Calculated properties

tetragonal AlCaCuSi2 (I-4m2, #119) by r²SCAN → crystallographic density D_x 3.58 g/cm3
orthorhombic CaZrF6 (calcium hexafluorozirconate) (Cmme, #67) by r²SCAN → crystallographic density D_x 3.98 g/cm3